Q: What does r²SCAN give for TaW3Se8 (tantalum tungsten selenide) in P-6m2 ((0001)-plane biaxial strain: +0.8%)?
A: The calculated band gap E_g is 0.00 eV.

Task: estimate the HSE12s result for Sn4AsP3 in Pm-3m.
Answer: calculated band gap E_g 0.00 eV